Task: estimate the HSE06 on r2SCAN+rVV10 geometries result for zinc blende Al0.75Sc0.25N with Y on 12.5% of the cation sites (stress-free, one quasi-random Al30Sc12Y6N48 cell) (remark: not checked against measurements).
Answer: E_VBM − E_VBM(wurtzite), aligned at the anions -0.06 eV and LUMO level relative to the wurtzite phase's LUMO, aligned at the anions -0.72 eV

Task: estimate the HSE06 on r2SCAN+rVV10 geometries result for rs-Al0.67Sc0.33N with 4.17 cation% In (fully relaxed Al30Sc16In2N48 supercell, one special quasi-random structure) (remark: not checked against measurements).
Answer: E_VBM − E_VBM(wurtzite), aligned at the anions 1.02 eV and LUMO level relative to the wurtzite phase's LUMO, aligned at the anions -0.88 eV

Q: What does HSE06 on r2SCAN+rVV10 geometries give for cadmium-doped ZnO, hexagonal BN-like polymorph with planarity enforced, 8.33% cation-site doping (fully relaxed Zn44Cd4O48 supercell, one special quasi-random structure) (remark: not checked against measurements)?
A: The E_VBM − E_VBM(wurtzite), aligned at the anions is -0.12 eV and the LUMO level relative to the wurtzite phase's LUMO, aligned at the anions is 0.03 eV.

Task: estimate the HSE06 on r2SCAN+rVV10 geometries result for lanthanum-doped Al0.67Sc0.33N, hexagonal BN-like polymorph with planarity enforced, 12.5% cation-site doping (fully relaxed Al26Sc16La6N48 supercell, one special quasi-random structure) (remark: not checked against measurements).
Answer: E_VBM − E_VBM(wurtzite), aligned at the anions 0.61 eV and LUMO level relative to the wurtzite phase's LUMO, aligned at the anions -0.71 eV

Q: What does HSE06 on r2SCAN+rVV10 geometries give for zinc blende GaN with Mg on 12.5% of the cation sites and Ti on 12.5% of the cation sites (stress-free, one quasi-random Ga36Mg6Ti6N48 cell) (remark: not checked against measurements)?
A: The E_VBM − E_VBM(wurtzite), aligned at the anions is -0.24 eV and the LUMO level relative to the wurtzite phase's LUMO, aligned at the anions is 0.25 eV.

Task: estimate the HSE06 on r2SCAN+rVV10 geometries result for zinc blende AlN co-doped with 8.33% Ca and 8.33% Hf on the cation sites (fully relaxed Al40Ca4Hf4N48 supercell, one special quasi-random structure) (remark: not checked against measurements).
Answer: E_VBM − E_VBM(wurtzite), aligned at the anions 0.08 eV and LUMO level relative to the wurtzite phase's LUMO, aligned at the anions -0.52 eV

Q: What does HSE06 on r2SCAN+rVV10 geometries give for rock salt AlN with La on 4.17% of the cation sites (stress-free, one quasi-random Al46La2N48 cell) (remark: not checked against measurements)?
A: The E_VBM − E_VBM(wurtzite), aligned at the anions is 0.46 eV and the LUMO level relative to the wurtzite phase's LUMO, aligned at the anions is 0.87 eV.

Q: What does HSE06 on r2SCAN+rVV10 geometries give for zinc blende Al0.67Sc0.33N with Ti on 6.25% of the cation sites and compensating vacancies on 2.08% of the cation sites (stress-free, one quasi-random Al28Sc16Ti3N48 cell) (remark: not checked against measurements)?
A: The E_VBM − E_VBM(wurtzite), aligned at the anions is 0.25 eV and the LUMO level relative to the wurtzite phase's LUMO, aligned at the anions is -0.62 eV.

Q: What does HSE06 on r2SCAN+rVV10 geometries give for Zn/Ti co-doped rocksalt GaN with 16.7% Zn and 16.7% Ti on the cation sites (fully relaxed Ga32Zn8Ti8N48 supercell, one special quasi-random structure) (remark: not checked against measurements)?
A: The E_VBM − E_VBM(wurtzite), aligned at the anions is 0.06 eV and the LUMO level relative to the wurtzite phase's LUMO, aligned at the anions is -0.20 eV.

Q: What does HSE06 on r2SCAN+rVV10 geometries give for zinc blende Zn0.67Mg0.33O doped with Ti on 2.08% of cation sites, charge-compensated by cation vacancies on 2.08% of cation sites (fully relaxed Zn30Mg16TiO48 supercell, one special quasi-random structure) (remark: not checked against measurements)?
A: The E_VBM − E_VBM(wurtzite), aligned at the anions is 0.03 eV and the LUMO level relative to the wurtzite phase's LUMO, aligned at the anions is -0.15 eV.

Task: estimate the HSE06 on r2SCAN+rVV10 geometries result for layered h-GaN (constrained flat) with 41.7% Sc on the cation sublattice and the dopants successively filling adjacent c-planes (Ga28Sc20N48 supercell, zero stress) (remark: not checked against measurements).
Answer: E_VBM − E_VBM(wurtzite), aligned at the anions 0.65 eV and LUMO level relative to the wurtzite phase's LUMO, aligned at the anions 0.04 eV

Task: estimate the HSE06 on r2SCAN+rVV10 geometries result for rs-Al0.75Sc0.25N with 8.33 cation% Gd (fully relaxed Al32Sc12Gd4N48 supercell, one special quasi-random structure) (remark: not checked against measurements; 4f levels left out).
Answer: E_VBM − E_VBM(wurtzite), aligned at the anions 1.03 eV and LUMO level relative to the wurtzite phase's LUMO, aligned at the anions -1.18 eV

Task: estimate the HSE06 on r2SCAN+rVV10 geometries result for zinc blende AlN co-doped with 25% Ca and 25% Ti on the cation sites (fully relaxed Al24Ca12Ti12N48 supercell, one special quasi-random structure) (remark: not checked against measurements).
Answer: E_VBM − E_VBM(wurtzite), aligned at the anions 0.22 eV and LUMO level relative to the wurtzite phase's LUMO, aligned at the anions -0.37 eV

Task: estimate the HSE06 on r2SCAN+rVV10 geometries result for zinc blende GaN doped with Hf on 6.25% of cation sites, charge-compensated by cation vacancies on 2.08% of cation sites (fully relaxed Ga44Hf3N48 supercell, one special quasi-random structure) (remark: not checked against measurements).
Answer: E_VBM − E_VBM(wurtzite), aligned at the anions -0.24 eV and LUMO level relative to the wurtzite phase's LUMO, aligned at the anions -0.18 eV

Task: estimate the HSE06 on r2SCAN+rVV10 geometries result for rock salt AlN with Ca on 25% of the cation sites and Zr on 25% of the cation sites (stress-free, one quasi-random Al24Ca12Zr12N48 cell) (remark: not checked against measurements).
Answer: E_VBM − E_VBM(wurtzite), aligned at the anions -0.22 eV and LUMO level relative to the wurtzite phase's LUMO, aligned at the anions -0.27 eV

Q: What does HSE06 on r2SCAN+rVV10 geometries give for rs-ZnO with 25 cation% Be (fully relaxed Zn36Be12O48 supercell, one special quasi-random structure) (remark: not checked against measurements)?
A: The E_VBM − E_VBM(wurtzite), aligned at the anions is 0.20 eV and the LUMO level relative to the wurtzite phase's LUMO, aligned at the anions is 0.02 eV.

Q: What does HSE06 on r2SCAN+rVV10 geometries give for zinc blende AlN co-doped with 4.17% Mg and 2.08% V on the cation sites (fully relaxed Al45Mg2VN48 supercell, one special quasi-random structure) (remark: not checked against measurements)?
A: The E_VBM − E_VBM(wurtzite), aligned at the anions is 0.62 eV and the LUMO level relative to the wurtzite phase's LUMO, aligned at the anions is -0.06 eV.

Task: estimate the HSE06 on r2SCAN+rVV10 geometries result for zb-AlN:In with In on 16.7% of cation sites (fully relaxed Al40In8N48 supercell, one special quasi-random structure) (remark: not checked against measurements).
Answer: E_VBM − E_VBM(wurtzite), aligned at the anions -0.14 eV and LUMO level relative to the wurtzite phase's LUMO, aligned at the anions -0.21 eV

Q: What does HSE06 on r2SCAN+rVV10 geometries give for rs-GaN with 50 cation% Sc (fully relaxed Ga24Sc24N48 supercell, one special quasi-random structure) (remark: not checked against measurements)?
A: The E_VBM − E_VBM(wurtzite), aligned at the anions is 0.78 eV and the LUMO level relative to the wurtzite phase's LUMO, aligned at the anions is -0.68 eV.

Q: What does HSE06 on r2SCAN+rVV10 geometries give for erbium-doped AlN, hexagonal BN-like polymorph with planarity enforced, 50% cation-site doping (fully relaxed Al24Er24N48 supercell, one special quasi-random structure) (remark: not checked against measurements; 4f levels left out)?
A: The E_VBM − E_VBM(wurtzite), aligned at the anions is 0.89 eV and the LUMO level relative to the wurtzite phase's LUMO, aligned at the anions is -0.46 eV.

Q: What does HSE06 on r2SCAN+rVV10 geometries give for layered hexagonal GaN co-doped with 16.7 cat% Zn and 16.7 cat% Si, held flat (fully relaxed Ga32Zn8Si8N48 supercell, one special quasi-random structure) (remark: not checked against measurements)?
A: The E_VBM − E_VBM(wurtzite), aligned at the anions is 0.06 eV and the LUMO level relative to the wurtzite phase's LUMO, aligned at the anions is -0.08 eV.

Q: What does HSE06 on r2SCAN+rVV10 geometries give for zb-Al0.75Sc0.25N:La with La on 2.08% of cation sites (fully relaxed Al35Sc12LaN48 supercell, one special quasi-random structure) (remark: not checked against measurements)?
A: The E_VBM − E_VBM(wurtzite), aligned at the anions is 0.24 eV and the LUMO level relative to the wurtzite phase's LUMO, aligned at the anions is -0.61 eV.

Q: What does HSE06 on r2SCAN+rVV10 geometries give for gadolinium-doped AlN, hexagonal BN-like polymorph with planarity enforced, 16.7% cation-site doping (fully relaxed Al40Gd8N48 supercell, one special quasi-random structure) (remark: not checked against measurements; 4f levels left out)?
A: The E_VBM − E_VBM(wurtzite), aligned at the anions is 1.02 eV and the LUMO level relative to the wurtzite phase's LUMO, aligned at the anions is -0.17 eV.

Task: estimate the HSE06 on r2SCAN+rVV10 geometries result for zb-AlN:Cr with Cr on 8.33% of cation sites (fully relaxed Al44Cr4N48 supercell, one special quasi-random structure) (remark: not checked against measurements).
Answer: E_VBM − E_VBM(wurtzite), aligned at the anions 0.39 eV and LUMO level relative to the wurtzite phase's LUMO, aligned at the anions -0.44 eV

Task: estimate the HSE06 on r2SCAN+rVV10 geometries result for rs-Al0.75Sc0.25N with 2.08 cation% B (fully relaxed Al35Sc12BN48 supercell, one special quasi-random structure) (remark: not checked against measurements).
Answer: E_VBM − E_VBM(wurtzite), aligned at the anions 1.02 eV and LUMO level relative to the wurtzite phase's LUMO, aligned at the anions -0.66 eV

Q: What does HSE06 on r2SCAN+rVV10 geometries give for Zn-doped rocksalt AlN with 12.5% cation substitution and charge-compensating vacancies on 4.17% of the nitrogen sites (fully relaxed Al42Zn6N46 supercell, one special quasi-random structure) (remark: not checked against measurements)?
A: The E_VBM − E_VBM(wurtzite), aligned at the anions is 0.53 eV and the LUMO level relative to the wurtzite phase's LUMO, aligned at the anions is 0.05 eV.

Q: What does HSE06 on r2SCAN+rVV10 geometries give for hexagonal AlN (layered, basal planes fixed flat) with site occupancies of 8.33% Zn (cation) and 8.33% O (anion) (fully relaxed Al44Zn4N44O4 supercell, one special quasi-random structure) (remark: not checked against measurements)?
A: The E_VBM − E_VBM(wurtzite), aligned at the anions is 0.87 eV and the LUMO level relative to the wurtzite phase's LUMO, aligned at the anions is 0.34 eV.

Q: What does HSE06 on r2SCAN+rVV10 geometries give for rs-GaN with 33.3 cation% Sc (fully relaxed Ga32Sc16N48 supercell, one special quasi-random structure) (remark: not checked against measurements)?
A: The E_VBM − E_VBM(wurtzite), aligned at the anions is 0.61 eV and the LUMO level relative to the wurtzite phase's LUMO, aligned at the anions is -0.07 eV.

Q: What does HSE06 on r2SCAN+rVV10 geometries give for zinc blende AlN co-doped with 33.3% Mg and 16.7% Ta on the cation sites (fully relaxed Al24Mg16Ta8N48 supercell, one special quasi-random structure) (remark: not checked against measurements)?
A: The E_VBM − E_VBM(wurtzite), aligned at the anions is 0.35 eV and the LUMO level relative to the wurtzite phase's LUMO, aligned at the anions is -0.73 eV.

Q: What does HSE06 on r2SCAN+rVV10 geometries give for zinc blende GaN with Zn on 16.7% of the cation sites and Ta on 8.33% of the cation sites (stress-free, one quasi-random Ga36Zn8Ta4N48 cell) (remark: not checked against measurements)?
A: The E_VBM − E_VBM(wurtzite), aligned at the anions is 0.29 eV and the LUMO level relative to the wurtzite phase's LUMO, aligned at the anions is -0.44 eV.

Task: estimate the HSE06 on r2SCAN+rVV10 geometries result for zb-GaN:B with B on 6.25% of cation sites (fully relaxed Ga45B3N48 supercell, one special quasi-random structure) (remark: not checked against measurements).
Answer: E_VBM − E_VBM(wurtzite), aligned at the anions 0.01 eV and LUMO level relative to the wurtzite phase's LUMO, aligned at the anions -0.18 eV

Q: What does HSE06 on r2SCAN+rVV10 geometries give for layered hexagonal AlN co-doped with 4.17 cat% Li and 4.17 cat% V, held flat (fully relaxed Al44Li2V2N48 supercell, one special quasi-random structure) (remark: not checked against measurements)?
A: The E_VBM − E_VBM(wurtzite), aligned at the anions is 0.55 eV and the LUMO level relative to the wurtzite phase's LUMO, aligned at the anions is -0.25 eV.